Calculated properties

Formula  Symmetry  Case  Functional  Result  experiment
Cu2O  Pn-3m  -  r²SCAN  density ρ 6.15 g/cm3; decomposition energy ΔEd (compound minus competing phases) 36 meV/atom  density = 6.1 g/cm³
Ba24Sr7LaO32  R3m, #160  -  r²SCAN0  density ρ 5.88 g/cm3; decomposition energy ΔEd (compound minus competing phases) 49 meV/atom  -
Y5ScN6  C2/m, #12  -  r²SCAN+rVV10  density ρ 5.65 g/cm3; decomposition energy ΔEd (compound minus competing phases) 35 meV/atom; cohesive energy (E_coh) 6.60 eV atom⁻¹  -
half-Heusler MgAgSb  -  -  r²SCAN  density ρ 6.10 g/cm3; decomposition energy ΔEd (compound minus competing phases) 17 meV/atom; total DOS at the Fermi energy 0.12 per eV per atom  -
TeSe2  C2, #5  -  r²SCAN+rVV10  density ρ 5.48 g/cm3; decomposition energy ΔEd (compound minus competing phases) -5 meV/atom; cohesive energy (E_coh) 2.65 eV atom⁻¹  -
Ca2Pd6Sb  C2/m, #12  -  r²SCAN  density ρ 8.13 g/cm3; decomposition energy ΔEd (compound minus competing phases) 30 meV/atom; cohesive energy (E_coh) 4.11 eV atom⁻¹; total DOS at the Fermi energy 0.46 per eV per atom  -
Tl3TaSe4  I-43m, #217  -  r²SCAN  density ρ 7.26 g/cm3; decomposition energy ΔEd (compound minus competing phases) -61 meV/atom; cohesive energy (E_coh) 3.75 eV atom⁻¹  -
Mg2HgZnS4  I-42m, #121  -  r²SCAN+rVV10  density ρ 4.12 g/cm3; decomposition energy ΔEd (compound minus competing phases) 46 meV/atom; cohesive energy (E_coh) 3.40 eV atom⁻¹  -
FeGe3  P-1, #2  -  r²SCAN  density ρ 7.17 g/cm3; decomposition energy ΔEd (compound minus competing phases) 277 meV/atom; cohesive energy (E_coh) 3.82 eV atom⁻¹; total DOS at the Fermi energy 0.24 per eV per atom  -
Tm2MgGe2  P4/mbm, #127  -  r²SCAN  density ρ 7.90 g/cm3; decomposition energy ΔEd (compound minus competing phases) -24 meV/atom; total DOS at the Fermi energy 0.24 per eV per atom  -
BiMg15Si8O32  R-3m, #166  -  r²SCAN0  density ρ 4.06 g/cm3; decomposition energy ΔEd (compound minus competing phases) 142 meV/atom  -
Cs2YbCl4  I4/mmm  -  r²SCAN+rVV10  density ρ 3.97 g/cm3; decomposition energy ΔEd (compound minus competing phases) 6 meV/atom; cohesive energy (E_coh) 3.82 eV atom⁻¹  -
Cs2SiB4O9  C2, #5  -  r²SCAN  density ρ 3.52 g/cm3; decomposition energy ΔEd (compound minus competing phases) -10 meV/atom; cohesive energy (E_coh) 6.16 eV atom⁻¹  -
CuInSeS  I212121, #24  -  r²SCAN  density ρ 5.27 g/cm3; decomposition energy ΔEd (compound minus competing phases) 5 meV/atom; cohesive energy (E_coh) 3.54 eV atom⁻¹  -
ZnSO4·H2O  C2/c  -  r²SCAN+rVV10  density ρ 3.44 g/cm3; decomposition energy ΔEd (compound minus competing phases) -25 meV/atom; cohesive energy (E_coh) 4.10 eV atom⁻¹  density = 3.28 g/cm³ (288 K)
Cu2MgSiTe4  I-42m  -  PBEsol  density ρ 5.27 g/cm3; decomposition energy ΔEd (compound minus competing phases) 30 meV/atom  -
CdIn4As4Se  R3m, #160  -  r²SCAN  density ρ 5.52 g/cm3; decomposition energy ΔEd (compound minus competing phases) 9 meV/atom; cohesive energy (E_coh) 2.92 eV atom⁻¹  -
ScCo3P2  C2/m  -  r²SCAN  density ρ 6.52 g/cm3; decomposition energy ΔEd (compound minus competing phases) 22 meV/atom; cohesive energy (E_coh) 5.02 eV atom⁻¹; total DOS at the Fermi energy 0.34 per eV per atom  -
ZnIn2SnSb4  I-42m  -  r²SCAN+rVV10  density ρ 5.69 g/cm3; decomposition energy ΔEd (compound minus competing phases) 5 meV/atom; cohesive energy (E_coh) 2.84 eV atom⁻¹  -
YZr2N3  I4/mmm  -  r²SCAN  density ρ 6.77 g/cm3; decomposition energy ΔEd (compound minus competing phases) 46 meV/atom; cohesive energy (E_coh) 6.90 eV atom⁻¹; total DOS at the Fermi energy 0.25 per eV per atom  -
SiAs2Te4  R-3m, #166  -  rev-vdW-DF2  density ρ 6.07 g/cm3; decomposition energy ΔEd (compound minus competing phases) 68 meV/atom; total DOS at the Fermi energy 0.04 per eV per atom  -
Rb2SiSb2  Ibam, #72  -  r²SCAN  density ρ 3.72 g/cm3; decomposition energy ΔEd (compound minus competing phases) 44 meV/atom; cohesive energy (E_coh) 2.67 eV atom⁻¹  -
ZnB2Se4  I-4, #82  -  r²SCAN+rVV10  density ρ 5.18 g/cm3; cohesive energy (E_coh) 3.93 eV atom⁻¹  -
Ta3SiS6  P63/mcm  no spin  r²SCAN+rVV10  density ρ 7.02 g/cm3; cohesive energy (E_coh) 5.88 eV atom⁻¹; total DOS at the Fermi energy 0.24 per eV per atom  -
VS3  P21/m, #11  -  r²SCAN+rVV10  density ρ 3.43 g/cm3; decomposition energy ΔEd (compound minus competing phases) 23 meV/atom; cohesive energy (E_coh) 4.33 eV atom⁻¹  -
In2V2O7  Fd-3m, #227  -  r²SCAN  density ρ 6.19 g/cm3; decomposition energy ΔEd (compound minus competing phases) 87 meV/atom; cohesive energy (E_coh) 5.29 eV atom⁻¹; total DOS at the Fermi energy 0.03 per eV per atom  -
CaB2C6  P6/mmm, #191  -  r²SCAN  density ρ 2.15 g/cm3; decomposition energy ΔEd (compound minus competing phases) 34 meV/atom; cohesive energy (E_coh) 6.90 eV atom⁻¹; total DOS at the Fermi energy 0.04 per eV per atom  -
BaPt6B4  P-3m1, #164  -  r²SCAN  density ρ 12.73 g/cm3; decomposition energy ΔEd (compound minus competing phases) 4 meV/atom; cohesive energy (E_coh) 6.04 eV atom⁻¹; total DOS at the Fermi energy 0.28 per eV per atom  -
CaLaAlO4  I4mm, #107  -  r²SCAN+rVV10  density ρ 5.34 g/cm3; decomposition energy ΔEd (compound minus competing phases) 35 meV/atom; cohesive energy (E_coh) 6.63 eV atom⁻¹  -
Sr16AgCo7Te8O48  P-1  -  r²SCAN+U  density ρ 6.04 g/cm3; decomposition energy ΔEd (compound minus competing phases) 11 meV/atom  -
Ca2Zn5Si  Amm2, #38  -  r²SCAN  density ρ 4.89 g/cm3; decomposition energy ΔEd (compound minus competing phases) 64 meV/atom; cohesive energy (E_coh) 2.33 eV atom⁻¹; total DOS at the Fermi energy 0.30 per eV per atom  -
rutile MgF2  P42/mnm  no spin  r²SCAN  density ρ 3.18 g/cm3; cohesive energy (E_coh) 4.99 eV atom⁻¹  MgF2 (P42/mnm): density = 3.18 g/cm³ (Irtran 1), cohesive energy = 4.91 eV per atom (heats of formation)